Computed values

Calculations on a two-dimensional crystal of SSeZr with r2SCAN meta-GGA yield a lattice constant a of 3.750 Å and a height between the outermost atoms of 2.994 Å.

Calculations on a Pb_Li center in rhombohedral GaLiS2 [R3m] (1 in 7) with DFT (PBE) yield a lattice constant a of 3.907 Å, a lattice constant c of 20.37 Å, a mean distance from the doped site to its 4 nearest neighbours of 2.781 Å and a change in volume per atom of 7.864 %.